DFT results

compound; symmetry; case; functional; remark; H − H(P-3m1) [meV/atom]
CoSi2; P6/mmm; at 4 GPa; DFT-r2SCAN; doubtful: it includes the strain energy of another functional's geometry; 520.9